ordered Si₀.₅Sn₀.₂₅Ge₀.₂₅ (space group P-4m2, tetragonal) by HSE06@PBE -> calculated electronic band gap 0.58 eV
B1 Hg1 Ru3 (space group Pm-3m, cubic) by MS2 -> average DOS within approximately ±0.4 eV of the Fermi level 0.767 states/eV per atom, spin polarisation of the electronic states near the Fermi level 1.97 %, largest atomic spin magnetic moment 0.561 Bohr magnetons
Ge1 Lu1 Nb1 O8 Si1 (space group I-4m2, tetragonal) by WC (remark: doubtful: it includes the strain energy of another functional's geometry) -> heat of formation -2.63 eV/atom
distrontium nitride (space group R-3m, rhombohedral), boron substituting for nitrogen (B(N)), 14.3% B doping by PBEsol -> average DOS within approximately ±0.4 eV of the Fermi level 0.512 states/eV per atom